1. cubic BAs (space group F-43m), point defect Au_B, 1-in-27 replacement: r2SCAN+rVV10 (remark: doubtful) net spin magnetization integrated over the cell 0.296 Bohr magnetons, maximum local spin moment 0.031 Bohr magnetons
2. trigonal Ni3AuInBi (space group P3m1), (11-20)-oriented surface, thickness t = 6.6 Å: HSE06 calculated band gap E_g 0.00 eV
3. cubic Yb3InC (space group Pm-3m): r2SCAN (remark: doubtful) average DOS within approximately ±0.4 eV of the Fermi level 5.313 states/eV per atom
4. rhombohedral HfGe3Si2N8 (space group R3m), neutral point defect V_N (next to 2 Ge and 2 Si), 28 atoms per supercell, pure elements as reference: r2SCAN+SOC (remark: doubtful: it includes the strain energy of another functional's geometry) energy of formation 3.61 eV
5. tetragonal Al4Si (space group I4/m), (110)-oriented surface, thickness t = 13.2 Å: PET-MAD-S 1.6 (machine-learned potential) surface energy 0.99 J/m2
6. tetragonal Ca5Se4Te (space group I4/m), neutral point defect H_i, 30 atoms per supercell, pure elements as reference: SCAN+rVV10 (remark: doubtful: it includes the strain energy of another functional's geometry) energy of formation 1.89 eV
7. monoclinic In6P2As3Sb (space group P2/m): r2SCAN a 6.931 Å, lattice constant b 4.002 Å, cell parameter along the c axis 9.995 Å
8. AuAg5Te8 (space group I-4), neutral Ag interstitial, 28-atom cell, from the pure elements: PBEsol energy of formation 0.02 eV
9. tetragonal LaIrCoSi2 (space group I-4m2), neutral point defect V_Si, 25-atom supercell: HSE06 average DOS within approximately ±0.4 eV of the Fermi level 0.367 states/eV per atom
10. tetragonal Sr2Ca (space group I4/mmm), (110)-oriented surface, thickness t = 8.7 Å: HSE12 work function 2.59 eV
11. orthorhombic TiRuGe (space group Pnma), neutral point defect V_Ru, 24-atom supercell: r2SCAN mean outward NN displacement Δr around the defect -0.021 Å, maximum host-atom displacement Δr_max 0.408 Å
12. tetragonal NbV4Pt5 (space group P4/mmm): TM average DOS within approximately ±0.4 eV of the Fermi level 0.793 states/eV per atom